First-principles data

hexagonal Ga4Se3S (#186) | HSE06+D3(BJ) | computed VBM–CBM gap 2.0 eV
monoclinic HfSn2S2Se4 (#8), +1.6% uniaxial strain along [010] | r²SCAN+D3(BJ) | volume per atom 25 Å³/atom
tetragonal GeSiO4 (#113), -0.8% biaxial strain in the (001) plane | rigid-ion Morse (force field) | E_strain 1.671 meV per atom | average in-plane stress (σ_xx + σ_yy)/2 (tensile > 0) -3.858 GPa
orthorhombic Pt3PbSb2 (#63) | MACE-MPA-0 (machine-learned potential) | incompressibility 108 GPa